Simulation summary

Task: estimate the PBE+D3(BJ) result for an isolated sheet of Bi2Se2Te (two layers, parallel, Se over Bi).
Answer: interlayer binding energy E_b of the two sheets 0.342 J/m2

Q: What does PET-OMat-S+D3(BJ) (machine-learned potential) give for a sheet of PtS2 (two layers, parallel, S over S)?
A: The interlayer binding energy E_b of the two sheets is 0.255 J/m2.

Task: estimate the revTPSS result for an isolated sheet of carbon (C) (two layers, parallel, C over a hollow) (remark: doubtful: it includes the strain energy of another functional's geometry).
Answer: interlayer binding energy E_b of the two sheets -0.051 J/m2

Q: What does PET-OMAD-S+D3(BJ) (machine-learned potential) give for an isolated sheet of BiSbTe3 (two layers, turned 180°, Te over Sb)?
A: The interlayer binding energy E_b of the two sheets is 0.691 J/m2.

Task: estimate the PET-OMat-S+D3(BJ) (machine-learned potential) result for an isolated sheet of BiSbSe3 (two layers, parallel, Se over Sb).
Answer: interlayer binding energy E_b of the two sheets 0.344 J/m2

Q: What does PBE+D3(BJ) give for an isolated sheet of antimony telluride (Sb2Te3) (two layers, parallel, Te over Te)?
A: The interlayer binding energy E_b of the two sheets is 0.246 J/m2.

Task: estimate the PBE+D3(BJ) result for an isolated sheet of ordered In0.5Ga0.5Se (two layers, turned 180°, Se over Se).
Answer: interlayer binding energy E_b of the two sheets 0.193 J/m2

Q: What does r2SCAN+rVV10 give for an isolated sheet of SbBiSeTe2 (two layers, turned 180°, Te over Te)?
A: The interlayer binding energy E_b of the two sheets is 0.170 J/m2.

Task: estimate the PBE+D3(BJ) result for a sheet of Y2Te2Se (two layers, parallel, Te over Te).
Answer: interlayer binding energy E_b of the two sheets 0.260 J/m2

Task: estimate the SevenNet-0+D3(BJ) (machine-learned potential) result for an isolated sheet of indium monosulfide (InS) (two layers, turned 180°, S over a hollow).
Answer: interlayer binding energy E_b of the two sheets 0.296 J/m2

Q: What does PBE+D3(BJ) give for an isolated sheet of tungsten disulfide (WS2) (two layers, parallel, S over S)?
A: The interlayer binding energy E_b of the two sheets is 0.359 J/m2.

Task: estimate the HSE06 hybrid DFT result for an isolated sheet of VPO3 (two layers, parallel, O over a deeper O) (remark: doubtful: it includes the strain energy of another functional's geometry).
Answer: interlayer binding energy E_b of the two sheets 4.377 J/m2